Computed values

| Crystal | Space group | System | Method | Result |
|---|---|---|---|---|
| bulk Janus 3R-MoSSe | - | biaxial ε_∥ = -0.75%, (0001) plane | rev-vdW-DF2 | energy relative to the unstrained cell 1.732 meV/atom; mean in-plane stress, positive in tension -1.837 GPa |
| HfPd2Ag | I4/mmm | - | LDA (VWN) | density of states within about 0.2 eV of the Fermi level 0.368 states/eV per atom; mean Fermi velocity 5.538 10⁵ m/s |
| TiFe | Cmmm | - | PBEsol | net moment 0.19 μB/atom |
| BeAg2TiS4 | I-42m | - | r2SCAN | volume 20.2 Å³/atom |